First-principles data

SrLaScO4 (space group #36)
functional: r²SCAN
m_e* along c: 0.61 m_e
m_e* along a: 0.86 m_e
effective electron mass in the b direction: 4.3 m_e

Hf3Mn2Co (space group #47)
functional: r²SCAN
modulus of rigidity: 71.2 GPa
E-modulus: 181 GPa
Poisson's ratio ν: 0.27
density: 12 g cm⁻³
K: 131 GPa
A_U: 0.07

Mg8Au (space group #139)
functional: r²SCAN
ε_2^inter(0.5 eV): 110
ε_2^inter(0.75 eV): 76
ε_2^inter(1 eV): 50
ε_2^inter(1.25 eV): 41
ε_2^inter(1.5 eV): 39
ε_2^inter(2 eV): 14

AgCuF5 (space group #2)
functional: r²SCAN
formation energy from the elements: -1.5 eV atom⁻¹